{"compound": "sinoite (disilicon dinitride oxide)", "system": "H-H pair (H_i–H_i), charge +1, spin 1/2, about C1 symmetry, nucleus: N with 1 H at 1.06 Å and 3 Si at 1.82 to 1.84 Å, 2.55 Å from the atom with the most spin", "method": "PBEsol on HSE06 geometries", "remark": "this charge is never the stable one", "isotropic part of the nitrogen-14 hyperfine tensor [MHz]": 11.9, "¹⁴N anisotropic hyperfine constant b (A∥ = a + 2b) [MHz]": 3.42, "¹⁴N NQCC [MHz]": 1.00, "integrated spin magnetization in the atom's Voronoi volume [electrons]": 0.054}